{"formula": "ZnAl₆As₄Se₄", "sg": "I4̄2m, tetragonal", "xc": "G0W0@r²SCAN (with r²SCAN's spin-orbit coupling added)", "theoretical min. direct gap (G0W0, incl. SOC) [eV]": 2.91, "theoretical direct QP gap minus fundamental QP gap (G_0W_0, SOC included) [eV]": 0.00}
{"formula": "ordered CdSe₀.₇₅S₁.₂₅", "sg": "R3, rhombohedral", "xc": "G0W0@r²SCAN (with r²SCAN's spin-orbit coupling added)", "theoretical min. direct gap (G0W0, incl. SOC) [eV]": 2.33, "theoretical direct QP gap minus fundamental QP gap (G_0W_0, SOC included) [eV]": 0.28}
{"formula": "SnS₂", "sg": "I4̄2d, tetragonal", "xc": "G0W0@r²SCAN (with r²SCAN's spin-orbit coupling added)", "theoretical min. direct gap (G0W0, incl. SOC) [eV]": 3.17, "theoretical direct QP gap minus fundamental QP gap (G_0W_0, SOC included) [eV]": 0.00}
{"formula": "MgCdS2", "sg": "Pna21", "xc": "G0W0@r²SCAN (with r²SCAN's spin-orbit coupling added)", "theoretical min. direct gap (G0W0, incl. SOC) [eV]": 3.94, "theoretical direct QP gap minus fundamental QP gap (G_0W_0, SOC included) [eV]": 0.00}
{"formula": "Be₂GaAlSbAsTe₂", "sg": "P2₁, monoclinic", "xc": "G0W0@r²SCAN (with r²SCAN's spin-orbit coupling added)", "theoretical min. direct gap (G0W0, incl. SOC) [eV]": 1.92, "theoretical direct QP gap minus fundamental QP gap (G_0W_0, SOC included) [eV]": 0.00}
{"formula": "NaScTe₂", "sg": "R3̄m, rhombohedral", "xc": "G0W0@r²SCAN (with r²SCAN's spin-orbit coupling added)", "theoretical min. direct gap (G0W0, incl. SOC) [eV]": 2.31, "theoretical direct QP gap minus fundamental QP gap (G_0W_0, SOC included) [eV]": 0.66}
{"formula": "GaAsO₄", "sg": "P2₁/c, monoclinic", "xc": "G0W0@r²SCAN (with r²SCAN's spin-orbit coupling added)", "theoretical min. direct gap (G0W0, incl. SOC) [eV]": 3.81, "theoretical direct QP gap minus fundamental QP gap (G_0W_0, SOC included) [eV]": 0.00}
{"formula": "CdSeS", "sg": "Pmn2₁, orthorhombic", "xc": "G0W0@r²SCAN (with r²SCAN's spin-orbit coupling added)", "theoretical min. direct gap (G0W0, incl. SOC) [eV]": 1.76, "theoretical direct QP gap minus fundamental QP gap (G_0W_0, SOC included) [eV]": 0.33}
{"formula": "CaY₄W₂O₁₂", "sg": "C2/m, monoclinic", "xc": "G0W0@r²SCAN (with r²SCAN's spin-orbit coupling added)", "theoretical min. direct gap (G0W0, incl. SOC) [eV]": 3.33, "theoretical direct QP gap minus fundamental QP gap (G_0W_0, SOC included) [eV]": 0.02}
{"formula": "Na₂SnO₃", "sg": "C2/c, monoclinic", "xc": "G0W0@r²SCAN (with r²SCAN's spin-orbit coupling added)", "theoretical min. direct gap (G0W0, incl. SOC) [eV]": 5.34, "theoretical direct QP gap minus fundamental QP gap (G_0W_0, SOC included) [eV]": 0.07}
{"formula": "CsRb₃InHf₂ZrSbO₁₂", "sg": "P3m1, trigonal", "xc": "G0W0@r²SCAN (with r²SCAN's spin-orbit coupling added)", "theoretical min. direct gap (G0W0, incl. SOC) [eV]": 5.20, "theoretical direct QP gap minus fundamental QP gap (G_0W_0, SOC included) [eV]": 0.00}
{"formula": "spinel CdAl₂S₄", "xc": "G0W0@r²SCAN (with r²SCAN's spin-orbit coupling added)", "theoretical min. direct gap (G0W0, incl. SOC) [eV]": 4.09, "theoretical direct QP gap minus fundamental QP gap (G_0W_0, SOC included) [eV]": 0.00}
{"formula": "Zr₃TeO₈", "sg": "P2₁/c, monoclinic", "xc": "G0W0@r²SCAN (with r²SCAN's spin-orbit coupling added)", "theoretical min. direct gap (G0W0, incl. SOC) [eV]": 4.82, "theoretical direct QP gap minus fundamental QP gap (G_0W_0, SOC included) [eV]": 0.19}
{"formula": "Tl3CdBr2Cl3", "sg": "C2/m", "xc": "G0W0@r²SCAN (with r²SCAN's spin-orbit coupling added)", "theoretical min. direct gap (G0W0, incl. SOC) [eV]": 3.90, "theoretical direct QP gap minus fundamental QP gap (G_0W_0, SOC included) [eV]": 0.34}
{"formula": "zinc-blende AlP", "sg": "F-43m", "xc": "G0W0@r²SCAN", "theoretical min. direct gap (G0W0, incl. SOC) [eV]": 4.48, "theoretical direct QP gap minus fundamental QP gap (G_0W_0, SOC included) [eV]": 1.83}
{"formula": "Li₂Ca₂MgSn₂Te₆", "sg": "R3̄m, rhombohedral", "xc": "G0W0@r²SCAN (with r²SCAN's spin-orbit coupling added)", "theoretical min. direct gap (G0W0, incl. SOC) [eV]": 1.55, "theoretical direct QP gap minus fundamental QP gap (G_0W_0, SOC included) [eV]": 0.08}
{"formula": "BiTh₃N₃", "sg": "C2/m, monoclinic", "xc": "G0W0@r²SCAN (with r²SCAN's spin-orbit coupling added)", "theoretical min. direct gap (G0W0, incl. SOC) [eV]": 1.37, "theoretical direct QP gap minus fundamental QP gap (G_0W_0, SOC included) [eV]": 0.53}
{"formula": "Sr₁₁As₆O₂", "sg": "P4̄m2, tetragonal", "xc": "G0W0@r²SCAN (with r²SCAN's spin-orbit coupling added)", "theoretical min. direct gap (G0W0, incl. SOC) [eV]": 1.96, "theoretical direct QP gap minus fundamental QP gap (G_0W_0, SOC included) [eV]": 0.00}
{"formula": "orthorhombic SrSnO₃", "sg": "Pnma, orthorhombic", "xc": "G0W0@r²SCAN (with r²SCAN's spin-orbit coupling added)", "theoretical min. direct gap (G0W0, incl. SOC) [eV]": 4.15, "theoretical direct QP gap minus fundamental QP gap (G_0W_0, SOC included) [eV]": 0.06}
{"formula": "zinc-blende BeS", "sg": "F-43m", "xc": "G0W0@r²SCAN", "theoretical min. direct gap (G0W0, incl. SOC) [eV]": 7.59, "theoretical direct QP gap minus fundamental QP gap (G_0W_0, SOC included) [eV]": 2.70}
{"formula": "ordered Hg₀.₅Zn₀.₅Se", "sg": "I4̄2d, tetragonal", "xc": "G0W0@r²SCAN (with r²SCAN's spin-orbit coupling added)", "theoretical min. direct gap (G0W0, incl. SOC) [eV]": 0.91, "theoretical direct QP gap minus fundamental QP gap (G_0W_0, SOC included) [eV]": 0.00}
{"formula": "Lu2Si2O7", "sg": "C2/m", "xc": "G0W0@r²SCAN (with r²SCAN's spin-orbit coupling added)", "theoretical min. direct gap (G0W0, incl. SOC) [eV]": 7.49, "theoretical direct QP gap minus fundamental QP gap (G_0W_0, SOC included) [eV]": 0.00}
{"formula": "Zr₃SbO₈", "sg": "P1, triclinic", "xc": "G0W0@r²SCAN (with r²SCAN's spin-orbit coupling added)", "theoretical min. direct gap (G0W0, incl. SOC) [eV]": 3.89, "theoretical direct QP gap minus fundamental QP gap (G_0W_0, SOC included) [eV]": 0.32}
{"formula": "KAlTe₂", "sg": "I4̄2d, tetragonal", "xc": "G0W0@r²SCAN (with r²SCAN's spin-orbit coupling added)", "theoretical min. direct gap (G0W0, incl. SOC) [eV]": 3.44, "theoretical direct QP gap minus fundamental QP gap (G_0W_0, SOC included) [eV]": 0.00}